{"compound": "Mn1 Rh2 Sc1", "space_group": "Fm3̄m", "method": "r2SCAN+rVV10", "density [g/cm³]": 8.44, "cohesive energy [eV/atom]": 5.60, "states at Fermi level [per eV per atom]": 0.562}
{"compound": "ZrNi4B", "space_group": "P6/mmm", "method": "r²SCAN", "density [g/cm³]": 8.13, "energy above competing phases [meV/atom]": 31, "cohesive energy [eV/atom]": 5.52, "states at Fermi level [per eV per atom]": 0.51}
{"compound": "Cu2 Mn1 Si1 Te4", "space_group": "Pmn2₁", "method": "r²SCAN", "density [g/cm³]": 5.48, "energy above competing phases [meV/atom]": 17, "cohesive energy [eV/atom]": 3.32}
{"compound": "S3 W1", "space_group": "P2₁/m", "method": "r2SCAN+rVV10", "density [g/cm³]": 5.91, "energy above competing phases [meV/atom]": 277, "cohesive energy [eV/atom]": 4.82, "states at Fermi level [per eV per atom]": 0.15}
{"compound": "wurtz-kesterite Li₂ZnSnSe₄", "method": "r²SCAN", "density [g/cm³]": 4.29, "energy above competing phases [meV/atom]": -16, "cohesive energy [eV/atom]": 3.20, "observed": "density 4.362 g/cm³ (monoclinic, calculated from X-ray cell)"}
{"compound": "Ge1 K1 P1 Rh2", "space_group": "Pnma", "method": "r2SCAN+rVV10", "density [g/cm³]": 5.65, "energy above competing phases [meV/atom]": -15, "cohesive energy [eV/atom]": 4.72, "states at Fermi level [per eV per atom]": 0.23}
{"compound": "SrCa2P2", "space_group": "P-3m1", "method": "r2SCAN+rVV10", "density [g/cm³]": 2.69, "energy above competing phases [meV/atom]": -39, "cohesive energy [eV/atom]": 4.04}
{"compound": "Ag4SiO4", "space_group": "P42/nmc", "system": "no spin", "method": "r²SCAN", "density [g/cm³]": 5.01, "cohesive energy [eV/atom]": 4.08}